Computed values

WS₂, 2D sheet, 180°-twisted bilayer, S-on-S stacking by PBE+D3(BJ) => unit-cell parameter a 3.157 Å, average distance from each atom to its closest neighbor 2.409 Å, vertical distance between the top and bottom atoms 9.800 Å, spacing d between monolayer centers in the bilayer 6.646 Å